When BaNi2Si2O8 (space group P-1) is calculated with r2SCAN+U, the theoretical band gap is 0.71 eV.
When orthorhombic Li2OHCl (space group #51) is calculated with HSE06, the theoretical band gap is 6.93 eV.